Simulation summary

B3 AlAs, +0.8% equibiaxial strain in (110)
functional: DFT-r2SCAN
remark: doubtful
electron band mass: 0.32 m₀
observed: unstrained AlAs (F-43m): electron mass 0.71 m_e (low temperature)

Cd3HgTe4 (No. 8)
functional: HSE06@PBE
calculated bandgap: 1.01 eV
observed: Cd0.75Hg0.25Te (alloy, F-43m): optical gap 1.03 eV (film, electrodeposited, annealed at 300 C, optical absorption)